Simulation summary

At the binary-encounter-Bethe (BEB) theory on G0W0 levels//ωB97X-D3(BJ) level, gaseous SiMe2F(NHSiMe3) (name: fluorodimethyl(trimethylsilylamino)silane) (remark: not checked against measurements) shows an incident electron energy at maximum ionization cross section of 74 eV.

According to PBEsol on HSE06 geometries, Al_Zr–C_O in monoclinic ZrO₂ (charge +2, spin 1/2, on the O site with 3 Zr at a mean 2.09 Å, about C1 symmetry, nucleus: C with 2 O at 1.34 to 1.38 Å, 1 Al at 1.94 Å and 1 Zr at 2.63 Å, part of the defect and with the most spin) has an A_iso(¹³C) of 34.3 MHz, a dipolar part of the ¹³C hyperfine interaction, (A∥ − A_iso)/2 of 45.9 MHz and a Voronoi spin population of the atom of 0.460 electrons.

According to r2SCAN+rVV10//rev-vdW-DF2, the reaction Zr(MeCp)2(CH3)* → Zr(MeCp)(CH3)* + (MeCp)* on Si-terminated ZrSi2(021) (axes c < a < b) (remark: this method puts whole depositions too far uphill) has a reaction energy at infinite separation of the adsorbed species of -0.33 eV.

At the LAK on r2SCAN geometries level, the R3m phase of InGaZnO₄ with titanium impurities occupying 4% of the zinc lattice sites (4.9×10²⁰ per cm³) (crystal with Ga and Zn in separate layers, periodic array of neutral dopants, at the undoped r2SCAN lattice, no spin-orbit coupling) (remark: not checked against measurements) shows a lowest Ti d-level centroid in the CB, E − E_VBM of 3.51 eV, an Ed,min − EV for the lowest Ti d level in the conduction band of 3.49 eV, an E_top of the lowest Ti d level in the CB above Ev of 3.54 eV, an electron filling of the lowest Ti d-derived level in the conduction band of 0.0 % and a PDOS weight on Ti of the lowest Ti-d conduction-band level of 79 %.

At the r2SCAN level, B_C–Vac_Si in 4H-SiC (on the hexagonal site of Si and the quasi-cubic site of C, net spin 1 μB at charge +2 and 0 μB at charge +1, in a metastable form at charge +1) (remark: it has rearranged away from the named sites; a lower state was found; one charge is never the lowest (negative U); the same atoms are lower as another defect; such energies were too low in their lab check) shows a vertical emission energy for radiative electron capture at charge state +2 of 1.36 eV, a Franck-Condon photoionization energy for electron release from charge +1 of 1.92 eV, a vertical transition energy for radiative hole capture, initial charge state +1 of 0.69 eV and a vertical excitation energy from the VBM to the defect level, initial charge state +2 of 1.24 eV.

At the G0W0@ωB97X-D3(BJ)//ωB97X-D3(BJ) level, gaseous B(allyl)Cl2 (name: (allyl)dichloroborane) shows an electron binding energy of occupied level 7, numbered downward from the highest with degenerate levels taken together of 14.0 eV, an electron binding energy of occupied level 8, numbered downward from the highest with degenerate levels taken together of 14.3 eV, an electron binding energy of occupied level 9, numbered downward from the highest with degenerate levels taken together of 14.8 eV, an electron binding energy of occupied level 10, numbered downward from the highest with degenerate levels taken together of 15.5 eV, an electron binding energy of occupied level 11, numbered downward from the highest with degenerate levels taken together of 16.3 eV and an electron binding energy of occupied level 12, numbered downward from the highest with degenerate levels taken together of 17.2 eV.

According to DD-PBE0 on HSE06 geometries, Si on Ga's site next to a vacancy of Ga in zinc-blende GaP (F-43m) (charge 0, spin 1, about Cs symmetry, nucleus: P with 4 Ga at 2.36 to 2.38 Å, 3.85 Å from the atom with the most spin, mean of 2 alike) (remark: the isotropic part lacks core polarization) has a ³¹P isotropic hyperfine interaction a_iso of 15.4 MHz and a b(³¹P) (A∥ = a + 2b) of 9.20 MHz.

According to r2SCAN, Ti_Hf–Vac_O in tetragonal HfSiO₄ (I4₁/amd, no. 141) (charge 0, atom: Ti with 7 O at 2.02 to 2.24 Å, part of the defect) (remark: the vacancy's electrons may be shared out unevenly) has a net Bader charge on Ti in the ground state of 2.29 e.

According to optB88-vdW//rev-vdW-DF2, CH3C(CH)(CH3)NH2 adsorbed on W(110) (remark: the same calculation in rev-vdW-DF2 missed its lab check) has a reaction energy to form it from the gases CH₄, NH₃ and H₂ of 1.31 eV.

According to RPBE//rev-vdW-DF2, Si₂H₆* + I* → SiH₃SiH₂* + HI* at the Si-terminated (110) facet of Mo₃Si with 5.9 I per nm² already preadsorbed (1.35 nm² cell) (remark: the barrier may be too high, as the path starts above the reactants' lowest state; the layer rearranges into a higher form than its reference, and a lower one may exist; it binds differently on the clean surface) has a change in transition-state energy from the clean surface, with both energies relative to the gas of 3.04 eV.

According to rev-vdW-DF2//r2SCAN+rVV10, the reaction H2O(g) → O(surface) + H2(g) on initially bare Ta(110), after adsorbing 6.5 O per nm² (0.92 nm² cell) (remark: r2SCAN+rVV10 missed its lab check) has a mean reaction energy between zero coverage and this coverage of -2.59 eV.

At the r2SCAN-D4//ωB97X-D3(BJ) level, the gas-phase ligand exchange Mo(CH2CHCH2)Cp(CO)2 + SiH3N(CH3)2 → Mo(N(CH3)2)Cp(CO)2 + SiH3CH2CHCH2 (remark: not checked against measurements) shows a 298 K reaction enthalpy of 81.4 kJ/mol.

At the rev-vdW-DF2 level, Cl2 adsorbed on bare TiN(111), ending in Ti (coverage 1.08 per nm², reacted: split into 2 × Cl (on Ti), 1 Cl-Cl bond opened) (remark: the same calculation in r2SCAN+rVV10 missed its lab check) shows an energy change on reactive adsorption of the gas-phase molecule (negative if exothermic) of -7.84 eV.

At the HSE06 level, F_O–Hf_Al in θ-Al₂O₃ (in its lowest form at each charge) (remark: the supercell may bias an open shell's anisotropy; not checked against measurements) shows a change in formation energy per unit tensile biaxial strain in the (001) plane for charge state -1 with the Fermi level at the valence band maximum of -272 meV/% and a strain derivative of the defect formation energy under uniaxial tension along [100], charge state -1, Fermi level at the VBM of -90 meV/%.

At the LDA level, Zn+Sn co-substituted rocksalt GaN (cation-site fractions: 4.17% Zn, 4.17% Sn) (stress-free, one quasi-random Ga44Zn2Sn2N48 cell) (remark: the same calculation in r2SCAN+rVV10 missed its lab check) shows an energy relative to the wurtzite phase of 839.4 meV per formula unit.

At the DD-PBE0 on HSE06 geometries level, B_N–N_B in h-BN (at the measured lattice, charge +1, spin 1/2, about Cs symmetry, nucleus: N with 1 N at 1.34 Å and 2 B at 1.45 to 1.54 Å, with the most spin) (remark: the sign means little, as η is near 1) shows a quadrupolar coupling constant CQ for nitrogen-14 of 3.04 MHz.

At the HISS + one-dimensional multiphonon theory with HSE06 coupling level, F on N's site next to Sc on Ga's site in wurtzite GaN (P63mc) (net spin 0 μB at charge +2 and 1 μB at charge +1) (remark: one charge is never the lowest (negative U); one vibration describes it poorly; such values missed their lab check badly, and real capture can be far faster) shows a hole trapping cross-section at 300 K, direct multiphonon mechanism, trap charge +1 before capture of 6.5e-24 cm².

According to LDA, a bilayer of HfSSe (S-Hf-Se from the bottom) on HfS2 in AbC CaB stacking (sites lettered from the bottom, anions in capitals, strained to a common lattice) (remark: not checked against measurements) has a relative stacking energy (AbC AbC taken as zero) of 67.81 meV per unit cell, a distance from the top atomic plane of the lower layer to the bottom atomic plane of the upper layer of 3.370 Å and an electrostatic potential jump from the vacuum below to the vacuum above of -31.6 mV.

At the PBEsol ΔSCF on HSE06 geometries level, an added N atom (bonded to 1 O at 1.52 Å, 1 Zn at 2.01 Å and 2 Hf at 2.12 to 2.14 Å; 0.2 Å into the amorphous HfO2 from the interface) at an O vacancy with added NH (charge +2; 0.4 Å into the amorphous In3GaZn2O8 from the interface) in a stack of a-HfO₂/a-In₃GaZn₂O₈ stack (remark: atoms' shifts narrowly missed their lab check; one small model of the interface; includes a wider rearrangement of the stack; the passivant doesn't stay bonded at the defect; a lower structure may be missing) shows a core-level N 1s binding energy (on a scale that puts the mean O 1s line of the amorphous HfO2 at 531 eV, calibrated to one measured line of each element) of 399.14 eV.

According to harmonic transition-state theory on RPBE//rev-vdW-DF2, MoCl₄* → MoCl₃* + Cl* on Mo(110) already carrying 14.3 × 10¹⁴ Al adatoms/cm² (1.12 nm² cell) (remark: it may split as it lands; may be too fast, as any rise to the separated fragments isn't counted; further bonds break past the saddle) has a log10(k1/s⁻¹), forward step, T = 200 °C of 8.6, a log10(k1/s⁻¹), forward step, T = 300 °C of 9.4 and a log10(k1/s⁻¹), forward step, T = 400 °C of 9.9.

According to CCSD(T)//ωB97X-D3(BJ), the gas-phase protolysis Ga(C2H5)2Cl + HCl → Ga(C2H5)Cl2 + C2H6 (remark: the same calculation in ωB97M-V missed its lab check on activation energies; its basis overbinds saddles with such heavy atoms, so the barrier is probably too low) has an enthalpy of activation at 298 K (singlet pathway, from separated reactants) of 36.8 kJ/mol.

According to rev-vdW-DF2 on r2SCAN+rVV10 geometries, the reaction Si-O + HCl → Si-Cl + H-O of one molecule with one Si-O bond in amorphous SiOCN (hydrogen content 11 at.%, cell composition Si₄₀O₄₀N₁₈C₁₀H₁₄) (mean over 3 typical bonds) (remark: the same calculation in r2SCAN+rVV10 missed its lab check on reaction energies; the glass is a bond-switching model; many such bonds gave no path; at some sites the attacked bond doesn't fully break) has a net reaction energy E_rxn (reference: molecule in vacuum and empty glass matrix, negative values favorable) of 1.61 eV.

At the ωB97M-V/SMD//B3LYP-D4 level, OH⁻-induced splitting of Si(OSiH₃)F₂-OSiH₃ (SiO₂ model cluster) at its Si–O bond under aqueous conditions (2 further explicit waters, etchant at 1 mol/L, associative path) (remark: this method missed its lab check) shows a gas-phase electronic contribution to ΔG‡ at 25 °C of 37.0 kJ/mol, an implicit-solvent correction to the activation free energy at 25 °C of 28.6 kJ/mol, a ΔZPVE term in ΔG‡ (25 °C) of -5.2 kJ/mol, a thermal enthalpy contribution to the Gibbs free energy of activation at 25 °C of -1.1 kJ/mol and an entropic component of the activation free energy (−TΔS, 25 °C) of 1.4 kJ/mol.

According to r2SCAN, a Ge dangling bond (backed by two Ge and one O) near the interface of GeO2 on Ge(001) (0.9 Å into the Ge from interface 1, total charge 0, reaction: Ge• + HF → Ge-F + H) (remark: one path at one site in one model; a route with other bond changes is lower; an end point may not be fully relaxed; the climb out of an intermediate well exceeds this barrier; more than one step, with one saddle converged; the path dips below its end; not checked against measurements) has a reverse energy barrier of 0.13 eV.

At the RPBE//r2SCAN+rVV10 level, the removal of one surface atom as Ag(g) on Ag(111) surface carrying 27.8 adsorbed fluorine atoms per nm², with no termination before adsorption (0.86 nm² cell) (remark: not checked against measurements; a rebuilt layer, which a real surface needn't reach; an upper bound) shows a removal energy at the easiest site found, with any ligands taken from the surface of 1.93 eV.

According to r2SCAN, an O atom (of a hydroxyl; neighbours Zn at 2.00 Å (which has 4 O), Zn at 2.01 Å (4 O), Zn at 2.07 Å (5 O); H at 0.968 Å; 0.97 Å from the defect) at an O vacancy holding two H (charge +2; as one H on metal and a hydroxyl; the missing O was bonded to 3 In and 1 Zn; nearest metals Zn at 1.7 Å, In at 2.0 Å, In at 2.6 Å, In at 3.0 Å and In at 3.6 Å) in amorphous indium-zinc oxide (1:3 In:Zn) (remark: not checked against measurements; a learned potential made the glass; without the cell's charged background, about 0.2 eV higher per unit of positive charge; with the core hole its sign may differ) has an initial-state O 1s core-level binding energy shift relative to the O average in the defect-free film of 1.19 eV and a ΔEB(O 1s, initial state) with respect to the same site in the defect-free cell of 1.44 eV.

At the ωB97X-D3(BJ) level, the transition state of the gas-phase protolysis SiH3N(CH3)2 + PH3 → CH3N(CH3)SiH2PH2 + H2 (singlet path) shows a length of the forming H–H bond of 1.05 Å and a H-H Mayer bond order (forming bond) of 0.37.

At the HSE06-D3(BJ)//r2SCAN+rVV10 with a ωB97M-V cluster correction level, the etch step (*O)3Si(OH) + H2O(g) → (*O)2Si(OH)2 + *OH (H2O breaking the Si-O back bond, with a neighbouring group of the surface as the proton's relay) on low-cristobalite SiO₂(101) with 4.9 NH₂ per square nanometre (1.63 nm² cell) (remark: not checked against measurements; the surface is metastable, as it has a lower form) shows an energy of adsorption before reaction (negative = favourable) of -0.52 eV and a reaction energy ΔEr (product relative to isolated reactants) of 0.03 eV.

At the rev-vdW-DF2//r2SCAN+rVV10 level, the etch step (*Ge)2(*GeH)Ge(SH) + HCl(g) → (*Ge)2GeCl(SH) + *GeH2 (HCl breaking the Ge-Ge dimer bond) on Ge(100)-(2×1), with one SH and one H on each dimer, and every SH on the same side of the row (at a site where one Ge atom starts bonded to S at 2.26, Ge at 2.45, Ge at 2.46, Ge at 2.50 Å, 1.28 nm² cell) (remark: not checked against measurements) shows an adsorption energy of the reactant in the initial state, negative when bound of -0.31 eV and a ΔE from the separated reactants to the product of -0.29 eV.

According to r2SCAN on r2SCAN+rVV10 geometries, a Ga atom (bonded to 3 C, and to N of the surface) of intact adsorbed GaMe3 on a-Si₃N₄ terminated by F (4.3 nm⁻²) and NH (4.3 nm⁻²) (coverage 0.86 per nm²) (remark: one small patch, and a learned potential made the glass; the surface is metastable, as it has a lower form) has a Ga Bader charge (ground state) of 1.30 e, a Ga Bader charge (core-hole state, incl. hole charge) of 1.57 e and a screening electrons gained by the adsorbate with the core hole (Bader count, which overstates charge transfer) of 0.14.

At the binary-encounter-Bethe (BEB) theory on Hartree-Fock orbitals with an ωB97M-V threshold level, gaseous GaMe3(py) (name: trimethyl(pyridine)gallium) (remark: not checked against measurements) shows an incident electron energy at maximum ionization cross section of 75 eV.

According to r2SCAN+rVV10, the reaction SiH3(NiPr2) → SiH3* + NiPr2* (dissociative adsorption) on bare anatase TiO2(101) (1.16 nm² cell) (remark: charges from the smooth valence density) has a net Bader charge on the gas-derived atoms at the transition state of 0.26 e and a Bader net charge of the atoms supplied by the gas, with the products adsorbed of 0.53 e.